DFT results

formula; space group; system; functional; result
V6RhSi; Pm-3; -; DFT-r2SCAN; "electronic DOS in a window of about ±0.2 eV centered on the Fermi energy 1.124 states/eV per atom; Voigt–Reuss–Hill shear modulus 104.9 GPa; Young's modulus E in the Hill approximation 271.5 GPa; second-order elastic constant C11 386.0 GPa; second-order elastic constant C12 136.6 GPa; second-order elastic constant C44 93.44 GPa"
1T-NbTe2; P-3m1; -0.5% uniaxial strain along [1-100]; r²SCAN+D3(BJ); "electronic DOS in a window of about ±0.2 eV centered on the Fermi energy 0.627 states/eV per atom; ⟨v_F⟩ 4.577 10⁵ m/s; strain energy per atom 0.194 meV/atom; uniaxial stress (+ tensile, − compressive) -0.474 GPa"
LaPtPdAu; Pmmm; -; DFT-HSE06; "electronic DOS in a window of about ±0.2 eV centered on the Fermi energy 0.188 states/eV per atom; ⟨v_F⟩ 6.587 10⁵ m/s"
NiGe2; I4/mcm; -; MS1; electronic DOS in a window of about ±0.2 eV centered on the Fermi energy 0.450 states/eV per atom